Compound, Symmetry, Method, Remark, Magnetization M [μ_B/atom]
NdIr₂PtB₂ (neodymium iridium platinum boride), "Cmmm, No. 65", r2SCAN+rVV10, 4f moments left out, 0.00
beta-rhodium(III) oxide, -, DFT-r2SCAN, -, 0.00
CuC4N3, Cc, DFT-r2SCAN, -, 0.00
RbIrPbH₆ (rubidium iridium lead hydride), "P3m1, No. 156", DFT-r2SCAN, -, 0.00
Ti₆C₂O, "P3̄1m, No. 162", DFT-r2SCAN, -, 0.00
LiCuS4, P21/c, DFT-r2SCAN, -, 0.00
LaAs2, P1, r2SCAN+rVV10, -, 0.00
GdScIr₂H₄ (gadolinium scandium iridium hydride), "Amm2, No. 38", DFT-r2SCAN, the magnetic order is undecided, 0.00
Zn₂H₃BF₄, "Cm, No. 8", HSE06+D3, -, 0.00
LaZn2Al2, I4/mmm, DFT-r2SCAN, -, 0.00
K₃SbBr₆, "R3̄, No. 148", r2SCAN+rVV10, -, 0.00
Pd3P2S8, P-3m1, DFT-r2SCAN, -, 0.00